Computed values

At the HSE06 on r²SCAN geometries level, an O atom (bonded to 1 In, 1 Ga and 1 Zn; 3.54 Å from the defect) at an O vacancy holding one H (charge -1; as H on metal; the missing O was bonded to 2 Ga and 1 Zn; nearest metals Ga at 2.0 Å, Ga at 2.2 Å, In at 2.6 Å, Zn at 2.6 Å and Ga at 3.3 Å) in amorphous InGaZnO₄ with a low mass density of 5.24 g cm⁻³ (remark: such values missed their lab check; a learned potential made the glass; it may ionize in a larger cell; metals trap two of the electrons, and in HSE06 such forms are almost never as stable as charge +1) shows a ¹⁷O C_Q of 6.51 MHz.